| formula | space group | system | functional | remark | result |
|---|---|---|---|---|---|
| one Ga atom on free-standing monolayer 1H-MoS2 with a 21.8° tilt boundary of pentagons and heptagons, with Mo-Mo bonds | - | - | RPBE on r2SCAN+rVV10 geometries | the same calculation in r2SCAN+rVV10 missed its lab check | adsorption energy at the most stable site, relative to the isolated atom (positive = bound) 2.11 eV; energy at the penetration transition state, referenced to the free atom -1.49 eV; energy at the global minimum site vs. adatom on the pristine sheet -1.35 eV; energy at the through-sheet saddle point with respect to an adatom on the defect-free sheet -0.73 eV |
| dissociation of adsorbed SiI3 into adsorbed SiI2 and adsorbed I on the Si-terminated (021) surface of C49-TiSi2 (indexed with a < c < b) | - | - | r2SCAN+rVV10//rev-vdW-DF2 | not checked against measurements; the surface itself rearranges; an adsorbate has partly split | ΔE of reaction with adsorbates at infinite separation -0.90 eV |
| reaction Ru(C6H6)(chd)* → Ru(C6H6)* + chd* on Ru(0001) precovered with 7.5 H per nm² | - | 1.59 nm² cell, chd: 1,3-cyclohexadiene | rev-vdW-DF2 | this method missed its lab check on clean surfaces' barriers; only an estimate, as no saddle converged | activation barrier relative to the adsorbed reactant 3.44 eV; TS energy vs. gas-phase reactant 1.83 eV |
| gas-phase EI fragmentation pathway HO2 + e⁻ → OH + O⁺ + 2e⁻ | - | parent molecule: hydroperoxyl radical | PBE0-D3(BJ)//ωB97X-D3(BJ) | not checked against measurements | Eth (thermochemical, 0 K) 16.72 eV |
| •Si≡Si_3 centre near the interface of Si(001)/SiO2/ZrO2 | - | d = 0.7 Å into Si, interface 4: lower Si(001)/SiO2 | TASK | one site in one model; the same calculation in HSE06 failed its lab check | defect level (0/-1) above EV of silicon 0.65 eV |
| H2O adsorbed on β-Si3N4(0001) with 6.0 Si-H and 6.0 NH per nm² | - | coverage 0.67 per nm², intact | r2SCAN+rVV10 | - | minimum H-bond length, adsorbate O-H···N (H···acceptor distance) 2.09 Å; largest Δd(O-H) on adsorption 0.015 Å |
| 3C-SiC | F-43m | palladium-for-carbon substitution, +2 charge state, excluding phonon scattering by free carriers | HSE06 (partly with r2SCAN force constants) + T-matrix and Boltzmann transport | the same calculation in r2SCAN missed its lab check on dopants that give free carriers; the defect's scattering is probably a little low; may not be converged in the phonon mesh; from a small supercell, whose images affect the defect strongly | threshold defect concentration (10% decrease in lattice thermal conductivity κ_lat, 300 K) 4e+18 cm^-3; threshold defect concentration (50% decrease in lattice thermal conductivity κ_lat, 300 K) 5.3e+19 cm^-3 |
| gaseous Ga(O2CH)2 | - | name: bis(formato)gallium | ωB97X-D3(BJ) | - | zero-point vibrational energy 1.303 eV |
| LaZn4 | Cmcm | at the r2SCAN equilibrium geometry, lattice constants ordered c < a < b | LAK | - | Sharvin conductance per unit area through the (001) plane 0.473 ×10¹⁵ S/m²; Sharvin conductance per unit area through the (100) plane 0.401 ×10¹⁵ S/m²; Sharvin conductance per unit area through the (010) plane 0.391 ×10¹⁵ S/m²; Sharvin conductance per unit area through the (110) plane 0.400 ×10¹⁵ S/m²; Sharvin conductance per unit area through the (101) plane 0.440 ×10¹⁵ S/m²; Sharvin conductance per unit area through the (011) plane 0.462 ×10¹⁵ S/m² |
| monoclinic Ga2O3 | - | gallium vacancy, Ga site type: 4 × O at mean 1.84 Å, spin polarization 1 μB at q = -2 and 0 μB at q = -3, metastable minimum used for q = -3 | DD-r2SCAN | one charge is never the lowest (negative U); an unsure charge correction; such values missed their lab check | vertical emission energy for radiative capture of an electron by the defect in charge state -2 0.95 eV; vertical defect-to-conduction-band transition energy, initial charge -3 3.67 eV |
| Cl-covered Si(111) with one Cl adsorbed on each first-layer Si atom | - | recoil ejection of SiCl from the surface, 1.15 nm² cell, 0 K, one simulation of a 8.435 eV kick along the outward normal to the whole SiCl unit, which is anchored by 3 Si-Si bonds and whose Si sits 2.06 Å below the top atom | r2SCAN molecular dynamics | - | normal kinetic energy of SiCl at 140.08 fs 0.59 eV |
| amorphous Ga-Zn oxide (Ga:Zn = 1:1) | - | Zn atom (bonded to 4 O and 1 H; to 4 O without the defect; 1.76 Å from the defect) at interstitial H (charge -1; as H on metal; nearest metals Zn at 1.7 Å, Zn at 1.8 Å, Ga at 2.5 Å, Zn at 3.1 Å and Ga at 3.3 Å) | r²SCAN | such values missed their lab check; a learned potential made the glass; usually not the lowest form at this charge | zinc-67 quadrupolar coupling C_Q 14.4 MHz; asymmetry parameter η of the electric field gradient tensor 0.58 |